## polar orthorhombic (Pca21) HfO2 with Si on 6.25% of the cation sites and uncompensated vacancies on 3.12% of the O sites, stress-free, one quasi-random Hf30Si2O62 cell, uniform polarization reversal through the tetragonal structure
r²SCAN+rVV10 results
remark: this method missed its lab check; the tetragonal structure is distorted; real films switch at far lower fields
theoretical intrinsic coercivity from the steepest slope of the polarization-reversal path, forward: 15.5 MV/cm
homogeneous-switching coercive field from the path's steepest slope, backward: 10.3 MV/cm

## monoclinic HfO2(-111) hydroxylated to 2.3 bridged and 2.3 terminal OH groups/nm², surface Hf atom (bonded to 6 O, and to O of the adsorbate; 1.9 Å below the adsorbate-free surface's top heavy atom; one of 2 alike) beside intact adsorbed CoCp(CO)2, surface coverage 0.76 nm⁻²
r²SCAN on r²SCAN+rVV10 geometries results
remark: a bond of the surface opens
ground-state q_Bader(Hf): 2.66 e

## the gas-phase dissociative ionization e⁻ + Mg(SiH3)Cl → Mg(SiH3) + Cl⁺ + 2 e⁻
r²SCAN-D4//ωB97X-D3(BJ) results
remark: not checked against measurements
thermochemical reaction threshold ΔE(0 K): 17.82 eV

## diamond cubic elemental silicon, silver interstitial, [defect] = 1×10²⁰ cm⁻³, q = +1, ignoring scattering from mobile carriers
r²SCAN + T-matrix and Boltzmann transport results
remark: this method missed its lab check on dopants that give free carriers
average phonon-defect scattering rate at 1 THz due to force-constant changes only: 0.039 ns⁻¹
average phonon-defect scattering rate at 1.5 THz due to force-constant changes only: 0.22 ns⁻¹
average phonon-defect scattering rate at 2 THz due to force-constant changes only: 0.80 ns⁻¹
average phonon-defect scattering rate at 3 THz due to force-constant changes only: 10 ns⁻¹
average phonon-defect scattering rate at 4 THz due to force-constant changes only: 50 ns⁻¹
average phonon-defect scattering rate at 6 THz due to force-constant changes only: 43 ns⁻¹